DFT results

Task: estimate the r2SCAN+rVV10 result for BiIn2GaSe6 (C2/c).
Answer: number of 4s electrons per gallium atom in filled states 1.0, barycentre of the filled part of the Ga 4s band referenced to the valence band edge Ev -7.02 eV, number of 4p electrons per gallium atom in filled states 1.7, number of 4p electrons per selenium atom in filled states 4.5 and barycentre of the filled part of the Se 4p band referenced to the valence band edge Ev -2.22 eV

Q: What does r2SCAN give for GaTi2Si (P21/m, no. 11)?
A: The plasma frequency is 3.34 eV, the RMS Fermi velocity is 3.64 ×10⁵ m/s, the figure of merit ρ0λ is 16.5 ×10⁻¹⁶ Ω m², the minimum plasma frequency is 2.55 eV, the maximum Drude plasma frequency is 4.32 eV and the ρ0λ along the best axis is 9.79 ×10⁻¹⁶ Ω m².